ωB97M-V/SMD//B3LYP-D4 predicts that the fifth transition state in the aqueous cleavage of the Si-N bond of Si(NH2)3-NHSiH3 (a cluster model of silicon nitride) by water (helped by H2SO4) (3 further explicit waters, etchant at 1 mol/L, its parts already together, associative path; at this point: H transfer) has a Si-N Wiberg bond order (bond to the leaving group) of 0.68, an IAO charge on the central Si atom of 1.73 e and an IAO charge q(N) of the leaving atom of -1.19 e. ωB97M-V/SMD//B3LYP-D4 gives the third transition state in the aqueous cleavage of the Si-N bond of Si(NH2)3-N(SiH3)2 (a cluster model of silicon nitride) by NH3 (3 further explicit waters, etchant at 1 mol/L, associative path; at this point: Si-N breaks and H transfer) a Si-N Wiberg bond order (bond to the leaving group) of 0.16, an IAO charge on the central Si atom of 1.72 e and an IAO charge q(N) of the leaving atom of -1.39 e. ωB97M-V/SMD//B3LYP-D4 predicts that the first intermediate in the aqueous cleavage of the Si-N bond of Si(NH2)3-NHCH3 (a cluster model of SiCN) by F⁻ (3 further explicit waters, etchant at 1 mol/L, associative path; at this point: adduct) has a Si-N Wiberg bond order (bond to the leaving group) of 0.57, an IAO charge on the central Si atom of 1.73 e, an IAO charge q(N) of the leaving atom of -0.82 e and a Wiberg bond order (WBO) of the new silicon–fluorine bond of 0.41. ωB97M-V/SMD//B3LYP-D4 predicts that the third transition state for Si–N bond breaking in silicon nitride wet etching by aqueous HF (cluster model Si(NH2)(OH)2-N(SiH3)2) (3 further explicit waters, etchant at 1 mol/L, associative path; at this point: 2 H transfers) has a Si-N Wiberg bond order (bond to the leaving group) of 0.41, an IAO charge on the central Si atom of 1.88 e and an IAO charge q(N) of the leaving atom of -1.09 e. ωB97M-V/SMD//B3LYP-D4 gives the first transition state (TS1) for HF2⁻ attack on Si(NH2)3-NHBH2 (a cluster representing SiBN) leading to Si–N bond rupture in water (3 further explicit waters, etchant at 1 mol/L, associative path; at this point: Si-F forms) a Si-N Wiberg bond order (bond to the leaving group) of 0.69, an IAO charge on the central Si atom of 1.76 e, an IAO charge q(N) of the leaving atom of -0.94 e and a bond order (Wiberg) of the nascent Si–F bond of 0.13. ωB97M-V/SMD//B3LYP-D4 predicts that the second transition state in the aqueous cleavage of the Si-N bond of Si(OH)3-N(SiH3)2 (a cluster model of silicon nitride) by HF2⁻ with NH4⁺ (3 further explicit waters, etchant at 1 mol/L, its parts already together, associative path; at this point: H transfer) has a Si-N Wiberg bond order (bond to the leaving group) of 0.57, an IAO charge on the central Si atom of 1.84 e and an IAO charge q(N) of the leaving atom of -1.34 e. ωB97M-V/SMD//B3LYP-D4 gives the second transition state in the aqueous cleavage of the Si-N bond of Si(CH3)(NH2)2-NHSiH3 (a cluster model of SiCN) by HF (3 further explicit waters, etchant at 1 mol/L, associative path; at this point: 2 H transfers) a Si-N Wiberg bond order (bond to the leaving group) of 0.74, an IAO charge on the central Si atom of 1.66 e and an IAO charge q(N) of the leaving atom of -1.18 e. ωB97M-V/SMD//B3LYP-D4 predicts that the fourth transition state in the aqueous cleavage of the Si-N bond of SiF3-NHSiH3 (a cluster model of silicon nitride) by water (helped by ethylenediamine) (3 further explicit waters, etchant at 1 mol/L, associative path; at this point: H transfer) has a Si-N Wiberg bond order (bond to the leaving group) of 0.43, an IAO charge on the central Si atom of 1.98 e and an IAO charge q(N) of the leaving atom of -0.95 e.